When the CoCu<sub>3</sub>(001) surface in C2/c, monoclinic (5.3 Å film) is calculated with PBE, the work function is 4.39 eV.